Simulation summary

Compound, Symmetry, System, Method, Result
B2 MgAu, Pm-3m, "(110) surface, 9.2 Å film", DFT-PBEsol, mean NN distance 2.784 Å; film thickness (nucleus to nucleus) 6.984 Å; minimum distance between any two atoms 2.751 Å
TaNbWC3, Imm2, "(010) surface, 8.9 Å film", DFT-PBE, E_vac − EF 3.79 eV
B27 TiSi, -, "scandium on the titanium site (Sc_Ti), 6.25% Sc-doped", RPBE, DOS within ~0.4 eV of EF 0.436 states/eV per atom
MgZn2O3, "Cmc2_1, orthorhombic", "nitrogen on the oxygen site (N_O) (site 2 of 3), 16.7% N-doped", DFT-r2SCAN, computed E_LUMO − E_HOMO 0.000 eV